When cation-codoped polar orthorhombic Hf₀.₅Zr₀.₅O₂ containing In (12.5% of cation sites) and Nb (12.5% of cation sites) (zero pressure, single Hf₁₂Zr₁₂In₄Nb₄O₆₄ SQS realization, uniform (no nucleation or domain walls) switching via Pbcm with through-plane O displacement past the cations) is calculated with DFT (LDA) (remark: the same calculation in r2SCAN+rVV10 missed its lab check; real films switch at far lower fields), the intrinsic coercive field from max. dE/dP along the path, forward switching is 16.5 MV/cm and the backward-switching intrinsic Ec, from the steepest gradient of the energy–polarization path is 15.2 MV/cm.
When Gd-substituted polar orthorhombic Hf₀.₅Zr₀.₅O₂ with Gd on 6.25% of cation sites and 1.56% of the O sites vacant to compensate it (film orientation (001), biaxial strain +1%, one Hf₁₅Zr₁₅Gd₂O₆₃ SQS, switching path: uniform, via Pbcm, oxygen through the cation planes) is calculated with DFT (r2SCAN) (remark: the same calculation in r2SCAN+rVV10 missed its lab check; real films switch at far lower fields), the intrinsic coercive field from max. dE/dP along the path, forward switching is 17.5 MV/cm and the backward-switching intrinsic Ec, from the steepest gradient of the energy–polarization path is 17.0 MV/cm.
When wz-AlN with a cation-site In concentration of 33.3% ((0001) film, +2% biaxial strain, Al₃₂In₁₆N₄₈ SQS cell, homogeneous polarization switching via the h-BN-like structure) is calculated with DFT (LDA) (remark: the same calculation in r2SCAN+rVV10 missed its lab check; real films switch at far lower fields), the intrinsic coercive field from max. dE/dP along the path, forward switching is 31.2 MV/cm and the backward-switching intrinsic Ec, from the steepest gradient of the energy–polarization path is 31.6 MV/cm.
When polar orthorhombic (Pca21) ZrO2 with Lu on 6.25% of the cation sites and Nb on 6.25% of the cation sites (stress-free, one quasi-random Zr28Lu2Nb2O64 cell, uniform polarization reversal with the polar and spacer layers swapping roles) is calculated with DFT (PBEsol) (remark: the same calculation in r2SCAN+rVV10 missed its lab check; another path to the same state is lower; real films switch at far lower fields), the intrinsic coercive field from max. dE/dP along the path, forward switching is 14.1 MV/cm and the backward-switching intrinsic Ec, from the steepest gradient of the energy–polarization path is 14.5 MV/cm.
When Ga-substituted polar orthorhombic Hf₀.₅Zr₀.₅O₂ with Ga on 6.25% of cation sites and 1.56% of the O sites vacant to compensate it (film orientation (001), biaxial strain -3%, one Hf₁₅Zr₁₅Ga₂O₆₃ SQS, switching path: uniform, via Pbcm, oxygen through the cation planes) is calculated with DFT (r2SCAN) (remark: the same calculation in r2SCAN+rVV10 missed its lab check; real films switch at far lower fields), the intrinsic coercive field from max. dE/dP along the path, forward switching is 13.9 MV/cm and the backward-switching intrinsic Ec, from the steepest gradient of the energy–polarization path is 12.8 MV/cm.
We ran DFT (PBEsol) on Al-substituted polar orthorhombic HfO₂ with Al on 6.25% of cation sites and 1.56% of the O sites vacant to compensate it (film orientation (001), biaxial strain 0%, one Hf₃₀Al₂O₆₃ SQS, switching path: uniform, via Pbcm, oxygen through the cation planes) (remark: the same calculation in r2SCAN+rVV10 missed its lab check; real films switch at far lower fields) and found that its intrinsic coercive field from max. dE/dP along the path, forward switching is 19.3 MV/cm and its backward-switching intrinsic Ec, from the steepest gradient of the energy–polarization path is 16.1 MV/cm.
When La-substituted polar orthorhombic Hf₀.₅Zr₀.₅O₂ with La on 6.25% of cation sites and 1.56% of the O sites vacant to compensate it ((001) film, -3% biaxial strain, Hf₁₅Zr₁₅La₂O₆₃ SQS cell, homogeneous polarization switching with polar and spacer layers interchanged) is calculated with DFT (LDA) (remark: the same calculation in r2SCAN+rVV10 missed its lab check; real films switch at far lower fields), the intrinsic coercive field from max. dE/dP along the path, forward switching is 10.9 MV/cm and the backward-switching intrinsic Ec, from the steepest gradient of the energy–polarization path is 3.7 MV/cm.
We ran DFT (LDA) on wurtzite Al₀.₇₅Sc₀.₂₅N with 2.08% Mg on the cation sublattice and 2.08% O on the anion sublattice (zero stress, one Al₃₅Sc₁₂MgN₄₇O SQS supercell, coherent switching path through the planar layered-hexagonal structure) (remark: the same calculation in r2SCAN+rVV10 missed its lab check; real films switch at far lower fields) and found that its intrinsic coercive field from max. dE/dP along the path, forward switching is 12.7 MV/cm and its backward-switching intrinsic Ec, from the steepest gradient of the energy–polarization path is 12.5 MV/cm.
We ran r2SCAN+rVV10 on polar orthorhombic (Pca21) ZrO2 with Si on 6.25% of the cation sites ((001) film at -2% biaxial strain, one quasi-random Zr30Si2O64 cell, uniform polarization reversal through the tetragonal structure) (remark: this method missed its lab check; the path passes a structure below both polar states; real films switch at far lower fields) and found that its intrinsic coercive field from max. dE/dP along the path, forward switching is 17.1 MV/cm and its backward-switching intrinsic Ec, from the steepest gradient of the energy–polarization path is 17.1 MV/cm.
When Ni-substituted polar orthorhombic ZrO₂ with Ni on 6.25% of cation sites and 3.12% of the O sites vacant to compensate it (σ = 0, Zr₃₀Ni₂O₆₂ SQS (one configuration), homogeneous P reversal through P4_2/nmc) is calculated with DFT (PBEsol) (remark: the same calculation in r2SCAN+rVV10 missed its lab check; real films switch at far lower fields), the intrinsic coercive field from max. dE/dP along the path, forward switching is 7.6 MV/cm and the backward-switching intrinsic Ec, from the steepest gradient of the energy–polarization path is 7.2 MV/cm.
We ran DFT (LDA) on Sc-substituted polar orthorhombic Hf₀.₅Zr₀.₅O₂ with Sc on 6.25% of cation sites and 1.56% of the O sites vacant to compensate it (film orientation (111), biaxial strain +2%, one Hf₁₅Zr₁₅Sc₂O₆₃ SQS, switching path: uniform, via Pbcm, oxygen through the cation planes) (remark: the same calculation in r2SCAN+rVV10 missed its lab check; real films switch at far lower fields) and found that its intrinsic coercive field from max. dE/dP along the path, forward switching is 18.9 MV/cm and its backward-switching intrinsic Ec, from the steepest gradient of the energy–polarization path is 18.9 MV/cm.
When polar orthorhombic (Pca21) HfO2 ((101) film at 0% biaxial strain, uniform polarization reversal through the tetragonal structure) is calculated with r2SCAN+rVV10 (remark: this method missed its lab check; real films switch at far lower fields), the intrinsic coercive field from max. dE/dP along the path, forward switching is 20.1 MV/cm and the backward-switching intrinsic Ec, from the steepest gradient of the energy–polarization path is 20.1 MV/cm.
We ran DFT (r2SCAN) on Mg-substituted polar orthorhombic Hf₀.₅Zr₀.₅O₂ with Mg on 3.12% of cation sites and 1.56% of the O sites vacant to compensate it (film orientation (111), biaxial strain +3%, one Zr₁₆Hf₁₅MgO₆₃ SQS, switching path: uniform, via Pbcm, oxygen through the cation planes) (remark: the same calculation in r2SCAN+rVV10 missed its lab check; real films switch at far lower fields) and found that its intrinsic coercive field from max. dE/dP along the path, forward switching is 17.2 MV/cm and its backward-switching intrinsic Ec, from the steepest gradient of the energy–polarization path is 16.9 MV/cm.
We ran DFT (PBEsol) on wurtzite Al0.75Sc0.25N with Ga on 16.7% of the cation sites ((0001) film at +2% biaxial strain, one quasi-random Al28Sc12Ga8N48 cell, uniform polarization reversal through the layered hexagonal structure) (remark: the same calculation in r2SCAN+rVV10 missed its lab check; real films switch at far lower fields) and found that its intrinsic coercive field from max. dE/dP along the path, forward switching is 18.1 MV/cm and its backward-switching intrinsic Ec, from the steepest gradient of the energy–polarization path is 17.8 MV/cm.
When wurtzite AlN alloyed with Zn and Si at 16.7% and 16.7% of the cation sites, respectively (zero stress, one Al₃₂Zn₈Si₈N₄₈ SQS supercell, coherent switching path through the planar layered-hexagonal structure) is calculated with r2SCAN+rVV10 (remark: this method missed its lab check; real films switch at far lower fields), the intrinsic coercive field from max. dE/dP along the path, forward switching is 40.4 MV/cm and the backward-switching intrinsic Ec, from the steepest gradient of the energy–polarization path is 40.3 MV/cm.
When polar orthorhombic (Pca21) ZrO2 with Al on 3.12% of the cation sites, Ga on 3.12% of the cation sites and compensating vacancies on 1.56% of the O sites (stress-free, one quasi-random Zr30AlGaO63 cell, uniform polarization reversal with oxygen crossing the cation planes, through Pbcm) is calculated with DFT (PBEsol) (remark: the same calculation in r2SCAN+rVV10 missed its lab check; real films switch at far lower fields), the intrinsic coercive field from max. dE/dP along the path, forward switching is 15.1 MV/cm and the backward-switching intrinsic Ec, from the steepest gradient of the energy–polarization path is 13.1 MV/cm.
When polar orthorhombic (Pca21) Hf0.5Zr0.5O2 with Be on 3.12% of the cation sites and compensating vacancies on 1.56% of the O sites (stress-free, one quasi-random Zr16Hf15BeO63 cell, uniform polarization reversal with oxygen crossing the cation planes, through Pbcm) is calculated with DFT (PBEsol) (remark: the same calculation in r2SCAN+rVV10 missed its lab check; real films switch at far lower fields), the intrinsic coercive field from max. dE/dP along the path, forward switching is 15.0 MV/cm and the backward-switching intrinsic Ec, from the steepest gradient of the energy–polarization path is 15.1 MV/cm.
We ran DFT (LDA) on polar orthorhombic (space group No. 29) Hf₀.₅Zr₀.₅O₂ co-substituted with Gd (6.25% of cation sites) and Ti (3.12% of cation sites) plus compensating O-site vacancies (1.56% of O sites) (σ = 0, Zr₁₅Hf₁₄Gd₂TiO₆₃ SQS (one configuration), homogeneous P reversal through P4_2/nmc) (remark: the same calculation in r2SCAN+rVV10 missed its lab check; real films switch at far lower fields) and found that its intrinsic coercive field from max. dE/dP along the path, forward switching is 7.8 MV/cm and its backward-switching intrinsic Ec, from the steepest gradient of the energy–polarization path is 9.3 MV/cm.
When titanium-doped HfO₂ in the polar Pca2_1 phase, Ti on 6.25% of cation sites (σ = 0, Hf₃₀Ti₂O₆₄ SQS (one configuration), homogeneous P reversal through P4_2/nmc) is calculated with DFT (LDA) (remark: the same calculation in r2SCAN+rVV10 missed its lab check; real films switch at far lower fields), the intrinsic coercive field from max. dE/dP along the path, forward switching is 16.1 MV/cm and the backward-switching intrinsic Ec, from the steepest gradient of the energy–polarization path is 20.5 MV/cm.
We ran DFT (PBEsol) on cation-codoped polar orthorhombic HfO₂ containing La (6.25% of cation sites) and Ta (6.25% of cation sites) (zero pressure, single Hf₂₈La₂Ta₂O₆₄ SQS realization, uniform (no nucleation or domain walls) switching via Pbcm with through-plane O displacement past the cations) (remark: the same calculation in r2SCAN+rVV10 missed its lab check; real films switch at far lower fields) and found that its intrinsic coercive field from max. dE/dP along the path, forward switching is 18.3 MV/cm and its backward-switching intrinsic Ec, from the steepest gradient of the energy–polarization path is 17.5 MV/cm.
We ran DFT (r2SCAN) on polar orthorhombic (Pca21) HfO2 with Cd on 6.25% of the cation sites and compensating vacancies on 3.12% of the O sites (stress-free, one quasi-random Hf30Cd2O62 cell, uniform polarization reversal through the tetragonal structure) (remark: the same calculation in r2SCAN+rVV10 missed its lab check; the tetragonal structure is distorted; real films switch at far lower fields) and found that its intrinsic coercive field from max. dE/dP along the path, forward switching is 16.7 MV/cm and its backward-switching intrinsic Ec, from the steepest gradient of the energy–polarization path is 11.5 MV/cm.
We ran DFT (r2SCAN) on wz-Al₀.₇₅Sc₀.₂₅N with a cation-site Ga concentration of 8.33% ((0001) film, +1% biaxial strain, Al₃₂Sc₁₂Ga₄N₄₈ SQS cell, homogeneous polarization switching via the h-BN-like structure) (remark: the same calculation in r2SCAN+rVV10 missed its lab check; real films switch at far lower fields) and found that its intrinsic coercive field from max. dE/dP along the path, forward switching is 24.6 MV/cm and its backward-switching intrinsic Ec, from the steepest gradient of the energy–polarization path is 23.9 MV/cm.
We ran r2SCAN+rVV10 on cation-codoped polar orthorhombic HfO₂ containing Al (6.25% of cation sites) and Ta (6.25% of cation sites) (σ = 0, Hf₂₈Al₂Ta₂O₆₄ SQS (one configuration), homogeneous P reversal through P4_2/nmc) (remark: this method missed its lab check; the tetragonal structure is distorted; real films switch at far lower fields) and found that its intrinsic coercive field from max. dE/dP along the path, forward switching is 12.0 MV/cm and its backward-switching intrinsic Ec, from the steepest gradient of the energy–polarization path is 14.6 MV/cm.
When polar o-Hf₀.₅Zr₀.₅O₂ co-doped with cation-site La (6.25%) and anion-site F (3.12%) (zero pressure, single Hf₁₅Zr₁₅La₂O₆₂F₂ SQS realization, uniform (no nucleation or domain walls) switching via Pbcm with through-plane O displacement past the cations) is calculated with r2SCAN+rVV10 (remark: this method missed its lab check; real films switch at far lower fields), the intrinsic coercive field from max. dE/dP along the path, forward switching is 15.8 MV/cm and the backward-switching intrinsic Ec, from the steepest gradient of the energy–polarization path is 15.0 MV/cm.
We ran DFT (r2SCAN) on Y-substituted polar orthorhombic ZrO₂ with Y on 6.25% of cation sites and 1.56% of the O sites vacant to compensate it ((111) film, -2% biaxial strain, Zr₃₀Y₂O₆₃ SQS cell, homogeneous polarization switching with polar and spacer layers interchanged) (remark: the same calculation in r2SCAN+rVV10 missed its lab check; real films switch at far lower fields) and found that its intrinsic coercive field from max. dE/dP along the path, forward switching is 6.7 MV/cm and its backward-switching intrinsic Ec, from the steepest gradient of the energy–polarization path is 4.2 MV/cm.
When titanium-doped ZrO₂ in the polar Pca2_1 phase, Ti on 6.25% of cation sites (film orientation (001), biaxial strain -3%, one Zr₃₀Ti₂O₆₄ SQS, switching path: uniform, via Pbcm, oxygen through the cation planes) is calculated with DFT (PBEsol) (remark: the same calculation in r2SCAN+rVV10 missed its lab check; real films switch at far lower fields), the intrinsic coercive field from max. dE/dP along the path, forward switching is 13.6 MV/cm and the backward-switching intrinsic Ec, from the steepest gradient of the energy–polarization path is 13.5 MV/cm.
We ran DFT (LDA) on cation-codoped polar orthorhombic Hf₀.₅Zr₀.₅O₂ containing In (6.25% of cation sites) and Ta (6.25% of cation sites) (zero pressure, single Hf₁₄Zr₁₄In₂Ta₂O₆₄ SQS realization, uniform (no nucleation or domain walls) switching via Pbcm with through-plane O displacement past the cations) (remark: the same calculation in r2SCAN+rVV10 missed its lab check; real films switch at far lower fields) and found that its intrinsic coercive field from max. dE/dP along the path, forward switching is 16.4 MV/cm and its backward-switching intrinsic Ec, from the steepest gradient of the energy–polarization path is 16.3 MV/cm.
When polar orthorhombic (Pca21) Hf0.5Zr0.5O2 with Y on 6.25% of the cation sites, compensating vacancies on 1.56% of the O sites and uncompensated vacancies on 1.56% of the O sites (stress-free, one quasi-random Hf15Zr15Y2O62 cell, uniform polarization reversal with oxygen crossing the cation planes, through Pbcm) is calculated with DFT (LDA) (remark: the same calculation in r2SCAN+rVV10 missed its lab check; real films switch at far lower fields), the intrinsic coercive field from max. dE/dP along the path, forward switching is 17.3 MV/cm and the backward-switching intrinsic Ec, from the steepest gradient of the energy–polarization path is 16.6 MV/cm.
We ran r2SCAN+rVV10 on polar orthorhombic (Pca21) HfO2 with N on 6.25% of the anion sites and compensating vacancies on 3.12% of the O sites (stress-free, Hf32O58N4 cell, uniform polarization reversal with oxygen crossing the cation planes, through Pbcm) (remark: this method missed its lab check; real films switch at far lower fields) and found that its intrinsic coercive field from max. dE/dP along the path, forward switching is 23.1 MV/cm and its backward-switching intrinsic Ec, from the steepest gradient of the energy–polarization path is 19.8 MV/cm.
When polar orthorhombic (Pca21) HfO2 with Al on 6.25% of the cation sites, Si on 3.12% of the cation sites and compensating vacancies on 1.56% of the O sites (stress-free, one quasi-random Hf29Al2SiO63 cell, uniform polarization reversal with oxygen crossing the cation planes, through Pbcm) is calculated with DFT (PBEsol) (remark: the same calculation in r2SCAN+rVV10 missed its lab check; real films switch at far lower fields), the intrinsic coercive field from max. dE/dP along the path, forward switching is 21.4 MV/cm and the backward-switching intrinsic Ec, from the steepest gradient of the energy–polarization path is 16.2 MV/cm.
We ran r2SCAN+rVV10 on polar o-HfO₂ co-doped with cation-site Sc (12.5%) and anion-site F (6.25%) (mechanically free, single SQS configuration Hf₂₈Sc₄O₆₀F₄, uniform polarization flip, spacer layers turn polar and polar layers turn into spacers) (remark: this method missed its lab check; another path to the same state is lower; real films switch at far lower fields) and found that its intrinsic coercive field from max. dE/dP along the path, forward switching is 19.0 MV/cm and its backward-switching intrinsic Ec, from the steepest gradient of the energy–polarization path is 11.5 MV/cm.
We ran r2SCAN+rVV10 on cerium-doped ZrO₂ in the polar Pca2_1 phase, Ce on 6.25% of cation sites ((111) film, +3% biaxial strain, Zr₃₀Ce₂O₆₄ SQS cell, homogeneous polarization switching via the tetragonal phase) (remark: this method missed its lab check; probably an upper bound; the tetragonal structure is distorted; real films switch at far lower fields) and found that its intrinsic coercive field from max. dE/dP along the path, forward switching is 9.7 MV/cm and its backward-switching intrinsic Ec, from the steepest gradient of the energy–polarization path is 5.1 MV/cm.